Simulation summary

* monoclinic LiYCl4 in C2/m, No. 12, uniaxial strain ε = +2% along [010]: PET-OMat-S+D3(BJ) (machine-learned potential) volume 24.8 A^3/atom